α-cristobalite SiO2(101) with a single-silanol density of 4.9 nm⁻², reaction O-SiH2(NEt2)* + NH3 → O-SiH(NH2)(NEt2)* + H2 (co-reactant's ligand exchange; following O-H* + SiH2(NEt2)2 → O-SiH2(NEt2)* + HNEt2; the grafted Si is bonded to one O of the surface), simulation box cross-sectional area: 1.63 nm2 | transition-state theory on r2SCAN+rVV10 (remark: this method missed its lab check on barriers; a higher saddle may lie on the way) | log10 of the reaction rate per free site (s⁻¹) from the gas phase at 1 Torr and 100 °C: -7.3 | log10 of the reaction rate per free site (s⁻¹) from the gas phase at 1 Torr and 200 °C: -5.5 | log10 of the reaction rate per free site (s⁻¹) from the gas phase at 1 Torr and 300 °C: -4.2 | log10 of the reaction rate per free site (s⁻¹) from the gas phase at 1 Torr and 400 °C: -3.4 | log10 k for the surface reaction of the adsorbed reactant (k in s⁻¹, 100 °C): -5.3 | log10 k for the surface reaction of the adsorbed reactant (k in s⁻¹, 200 °C): -1.7